First-principles data

Pd4Zr2HfAs4 (No. 6), conduction electrons by r2SCAN + spin-orbit coupling (remark: The undoped crystal's own electrons and holes change the coefficient by 10 μV/K or more up to 10²¹ per cm³ at 300 K, up to 10²¹ at 600 K and up to 10²¹ at 900 K, and the second set's often at heavier doping and lower temperature too. Those values, of which some even have their sign reversed, hang on the overlap, and on giving electrons and holes the same relaxation time. r2SCAN can close a real gap. HSE06 gives these bands no gap) => Seebeck coefficient (1e+18 cm⁻³ doping, 900 K) 8 uV/K, Seebeck coefficient (1e+19 cm⁻³ doping, 900 K) 8 uV/K, Seebeck coefficient (1e+20 cm⁻³ doping, 900 K) 2 uV/K, Seebeck coefficient (1e+21 cm⁻³ doping, 900 K) -34 uV/K
TaScO4 (No. 15), hole carriers by HSE06 + spin-orbit coupling => Seebeck coefficient (1e+18 cm⁻³ doping, 300 K) 689 uV/K, Seebeck coefficient (1e+19 cm⁻³ doping, 300 K) 491 uV/K, Seebeck coefficient (1e+20 cm⁻³ doping, 300 K) 294 uV/K, Seebeck coefficient (1e+21 cm⁻³ doping, 300 K) 112 uV/K
BaInBF6 (No. 1), conduction electrons by r2SCAN + spin-orbit coupling => Seebeck coefficient (1e+18 cm⁻³ doping, 600 K) -572 uV/K, Seebeck coefficient (1e+19 cm⁻³ doping, 600 K) -374 uV/K, Seebeck coefficient (1e+20 cm⁻³ doping, 600 K) -189 uV/K, Seebeck coefficient (1e+21 cm⁻³ doping, 600 K) -78 uV/K
MoO3 (R3c) by r2SCAN => spontaneous polarization P_s 101 μC/cm2, switching energy barrier ΔE (upper limit) 91.5 meV atom⁻¹, polar double-well depth (upper bound) 91.5 meV atom⁻¹, upper bound on the ideal switching field 17.8 MV/cm, E_nonpolar − E_polar 91.5 meV atom⁻¹